{"formula": "wurtzite AlN", "case": "C-Zr pair (C_{N}–Zr_{Al}), charge +1, spin 1/2, about C3v symmetry, nucleus: N with 4 Al at 1.89 to 1.90 Å, 2.94 Å from the atom with the most spin, mean of 3 alike", "xc": "HSE06", "remark": "the sign means little, as η is near 1", "quadrupolar coupling constant CQ for nitrogen-14 [MHz]": 0.18, "η": 0.93}
{"formula": "cubic BN", "case": "Ni atom occupying a B lattice site (Ni_{B}), charge 0, spin 3/2, about Td symmetry, nucleus: N with 3 B at 1.53 Å and 1 Ni at 1.79 Å, 1.79 Å from the atom with the most spin, mean of 4 alike", "xc": "r2SCAN on HSE06 geometries", "quadrupolar coupling constant CQ for nitrogen-14 [MHz]": -0.55, "site spin magnetisation (Voronoi-cell integration) [electrons]": 0.231}